First-principles data

- Ba2Au6ZnSi in Fm-3m: DFT-r2SCAN states at the Fermi level 0.26 per eV per atom
- MgZr₂In₅ in Pbam: DFT-r2SCAN shear modulus 40.1 GPa, Young's modulus 103 GPa, Poisson ratio 0.29, density 7.42 g/cm³, hydrostatic bulk modulus 81.6 GPa, universal anisotropy index 0.02
- In₂Cr₃O₈ in C2/m: r2SCAN+U log moment slope with log volume 0.36, hydrostatic bulk modulus 185 GPa
- C₄H₁₄ClErO₉ in C2/c: r2SCAN+rVV10 (remark: 4f levels left out) energy above hull 39 meV/atom, density 2.54 g/cm³